Calculated properties

RPBE predicts that Ag at the Σ11 (113)[1-10] STGB in fcc Cu (1.18 solute atoms per nm²) (remark: the same calculation in r2SCAN missed its lab check) has a segregation energy from its most stable site in bulk Cu (negative if bound) (most stable site) of -0.21 eV.